Calculations on Zr2RuIn intermetallic in P4/mmm with HSE06 yield a lowest optical phonon frequency at Γ (imaginary shown as negative) of 66.92 cm^-1.
Calculations on HfTiMnNi intermetallic in P4mm with r²SCAN+rVV10 yield a ΔH_f of -0.28 eV per atom.
Calculations on Zr2VAl3 intermetallic in R-3m (+1.2% uniaxial deformation along [0001]) with TM yield a density of electronic states g(E) within roughly 0.2 eV on either side of the Fermi level of 0.875 states/eV per atom, a spin polarization ratio near the Fermi energy of -7.79 % and a largest local magnetic moment (spin contribution) of 0.640 μB.
With optB86b-vdW, we obtain for Sb2S2Te in R-3m (remark: doubtful) a hole effective mass (harmonic mean over directions) of 0.477 mₑ.
With HSE06, we obtain for TiAg3Se4 (titanium silver selenide) in P-43m a computed energy gap of 0.00 eV.
With r2SCAN, we obtain for C49-titanium disilicide ((100) plane strained biaxially by +2%, remaining dimensions unchanged) a lowest optical phonon frequency at Γ (imaginary shown as negative) of 191.0 cm^-1.
With r2SCAN, we obtain for MoCu2Al intermetallic in P2/m (in the TiCu2Al lattice) a mean NN distance of 2.607 Å and an average distance from the Mo site to its 12 nearest neighbors of 2.705 Å.
Calculations on AgAl intermetallic in Pm with LDA yield a density of electronic states g(E) within roughly 0.2 eV on either side of the Fermi level of 0.268 states/eV per atom.
With TASK, we obtain for BaMg2AsBi in P3m1 a computed smallest valence-to-conduction band gap at the same k-point of 2.151 eV.
With HSE06+BSE, we obtain for HfZrO4 in Cmmm (+1.5% biaxial strain in the (100) plane, other dimensions held) a binding energy of the first direct exciton of 0.438 eV and a refractive index n at 589 nm with electron-hole interaction of 2.218.
Calculations on AgGa2AsTe2 in I-4m2 with LDA yield a ΔH_f of -0.22 eV per atom.
With PBEsol, we obtain for ordered K2Sn0.5Ge0.5SeTe in Pm a static dielectric constant of 13.7.